Zr8Pd (space group I4/mmm), in the unit cell of Ta8Pd | DFT (r2SCAN) | density of states within about 0.2 eV of the Fermi energy 1.209 states/eV per atom
Cu3Ir4Pb2 (space group P-3m1) | DFT-PBEsol | density of states within about 0.2 eV of the Fermi energy 0.557 states/eV per atom | elastic constant C11 301.4 GPa | elastic constant C12 167.0 GPa | elastic constant C13 161.6 GPa | elastic constant C33 174.7 GPa | elastic constant C44 24.09 GPa
Mg4TaO5 (space group I4/m) | rSCAN | density of states within about 0.2 eV of the Fermi energy 0.509 states/eV per atom
Ta2CoRu5 (space group I4/mmm), pressurized to 3 GPa | DFT-PBEsol | density of states within about 0.2 eV of the Fermi energy 1.076 states/eV per atom